Calculated properties

compound & case & theory & remark & quadrupole coupling constant C_Q of ¹¹⁵In [MHz] \\
\hline
amorphous InGaZnO$_{4}$ (a-InGaZnO$_{4}$) & In atom (bonded to 5 O; 3.52 Å from the defect) at interstitial H (charge -1; as H on metal; nearest metals Ga at 1.6 Å, Zn at 1.8 Å, Ga at 2.9 Å, In at 3.0 Å and Ga at 3.2 Å) & LAK on r2SCAN geometries & such values missed their lab check, which had only other elements; a learned potential made the glass; usually not the lowest form at this charge & 129 \\